At the r2SCAN meta-GGA level, P replacing S (4-fold site) in monoclinic PbSbS2Br [C2/m] (1 in 12) shows a ΔE_sub of 1.79 eV.

At the DFT (PBEsol) level, Cl replacing S in galena (PbS) [Fm-3m] (1 in 16) (remark: doubtful: it includes the strain energy of another functional's geometry) shows a ΔE_sub of -0.27 eV.

At the SevenNet-0+D3(BJ) (machine-learned potential) level, In replacing Y (site 1 of 2) in rhombohedral ordered YGa0.5Al0.5O3 [R3] (1 in 8) shows a ΔE_sub of 4.65 eV.

According to DFT-LDA, Bi replacing Ge (next to 2 Si and 2 Sn) in orthorhombic ordered Sn0.125Si0.375Ge0.5 [Amm2] (1 in 16) (remark: doubtful: it includes the strain energy of another functional's geometry) has a ΔE_sub of 1.48 eV.